Simulation summary

PBEsol run on orthorhombic Ba4CaCdBi4 (space group I222) finished: mass per unit volume = 6.40 g/cm3